First-principles data

Compound  Space group  Case  Theory  Remark  Result  measured
Ge2SiSn  P-4m2  Sb replacing Ge (SbGe), 25% Sb-doped  PBEsol  -  lattice constant c 5.731 Å; mean distance from the doped site to its 4 nearest neighbours 2.726 Å; change in volume per atom 6.527 %  -
2H β-GaSe  -  I replacing Se (ISe), +2.4% biaxial strain in the (0001) plane, 1/16 doping  PBE+D3(BJ)  doubtful  lattice constant c 15.88 Å  -
rhombohedral Bi  -  Sb on a lattice site (SbBi), 3.12% Sb-doped  r2SCAN  doubtful: differences from other cells or methods may come from unequal k-meshes, smearings or other settings  lattice constant c 12.43 Å; change in volume per atom 0.019 %  -
anatase-type SnO2  I41/amd  As substituting for O, 1 in 20  PBEsol  -  lattice constant c 10.26 Å; mean distance from the doped site to its 3 nearest neighbours 2.527 Å; change in volume per atom 4.495 %  -
VZr2NbO8  I-4  -  r2SCAN  doubtful  lattice constant c 10.40 Å  -
In2Te3  R-3m  Bi substituting for Te (6-fold site), 1 in 21  PBE+D3(BJ)  doubtful  lattice constant c 28.00 Å  -
Ge2HfO8Zr  I-4  P replacing O (PO) (site 1 of 2), 1 in every 16 substituted  PBEsol  -  lattice constant c 10.99 Å; mean distance from the doped site to its nearest neighbour 1.803 Å; change in volume per atom 9.304 %  -
HfZrO4  P-4m2  F substituting for O (next to 2 Hf), 6.25% F  PBE  -  lattice constant c 5.195 Å; mean distance from the doped site to its 2 nearest neighbours 2.201 Å; change in volume per atom 0.864 %  -
Ge2Sc2Te5  P-3m1  P replacing Te (PTe) (next to 6 Ge), 1 in every 20 substituted  rev-vdW-DF2  doubtful  lattice constant c 17.01 Å  -
AsSe3Tl3  R3m  -  PBE  doubtful  lattice constant c 7.245 Å  a = 9.8, c = 7.08 Å
CSi3  P-4m2  Co replacing Si (CoSi) (next to 2 C), 1 in every 24 substituted  PBEsol  -  lattice constant c 5.215 Å; mean distance from the doped site to its 2 nearest neighbours 1.995 Å; change in volume per atom -3.724 %  -
Ba2O6RuTi  P4/mmm  H replacing O (HO) (next to 1 Ru and 1 Ti), 16.7% H-doped  PBEsol  doubtful  lattice constant c 8.038 Å; mean distance from the doped site to its 2 nearest neighbours 1.974 Å; change in volume per atom 1.708 %  -